Calculated properties

Formula & Space group & Theory & Result \\
\hline
CoCu2Ni3 & P4mm & EAM (force field) & elastic tensor component C44 108.8 GPa; Voigt-Reuss-Hill Poisson ratio ν_VRH 0.294; longitudinal wave speed cL in a polycrystal 5.380 km/s; polycrystalline transverse sound velocity 2.904 km/s; Debye temperature derived from elastic moduli 430.9 K \\
Ca2Ge3InIr4 & P-4m2 & PET-OMAD-S (machine-learned potential) & elastic tensor component C44 34.97 GPa; Voigt-Reuss-Hill Poisson ratio ν_VRH 0.374 \\
TaIrRh & P63/mmc & PET-OMAD-S (machine-learned potential) & elastic tensor component C44 90.21 GPa; Voigt-Reuss-Hill Poisson ratio ν_VRH 0.326; longitudinal wave speed cL in a polycrystal 5.050 km/s; polycrystalline transverse sound velocity 2.566 km/s; Debye temperature derived from elastic moduli 347.7 K \\
CoRh & I41/amd & PET-OMat-S (machine-learned potential) & elastic tensor component C44 155.6 GPa; Voigt-Reuss-Hill Poisson ratio ν_VRH -0.022; longitudinal wave speed cL in a polycrystal 4.473 km/s; polycrystalline transverse sound velocity 3.196 km/s; Debye temperature derived from elastic moduli 445.9 K \\